Simulation summary

CoSi2 in Fm-3m, #225, brittle cleavage on a (111) plane containing an interstitial hydrogen layer, fluorite-type structure, 2.05 H per nm² (1 per 4 primitive surface cells), charge-neutral cell, cleaved between atomic planes 1.53 Å apart, Si-terminated on both sides / r²SCAN+rVV10 on r²SCAN geometries (remark: not checked against measurements) / E_seg per H atom (bulk → relaxed cleavage surface, negative values weaken cohesion): -1.36 eV / relative shift of the relaxed separation work from the pure-crystal value: -11.6 % / Griffith work of fracture after relaxation (both fracture surfaces together): 3.40 J m⁻²
Ga2O3 in C2/m, cleavage through a sheet of interstitial H in the (100) plane, β-gallia-type structure, axes b < c < a, β = 104°, 5.64 H per nm² or 1 per primitive cell of the plane, neutral cell, cut between atomic planes 1.83 Å apart, with O outermost on both sides / HSE06 on r²SCAN geometries (remark: not checked against measurements) / E_seg per H atom (bulk → relaxed cleavage surface, negative values weaken cohesion): -0.77 eV / relative shift of the relaxed separation work from the pure-crystal value: -63.3 % / Griffith work of fracture after relaxation (both fracture surfaces together): 0.405 J m⁻²